At the HSE06 level, KAg3ZrSeS3 (R3m, no. 160) (remark: doubtful: the cell and its end members may not have kept one structure) shows a mixing enthalpy with respect to P-43m KAg3ZrSe4 and P-43m KAg3ZrS4 of -2.439 meV per atom.